{"formula": "Na₂FeO₂", "sg": "P-3m1", "xc": "LDA", "remark": "not the ground state", "density of states within about 0.2 eV of the Fermi energy [states/eV per atom]": 0.538, "spin polarisation of the electronic states near the Fermi level [%]": -59.96, "maximum local spin moment [μB]": 3.797}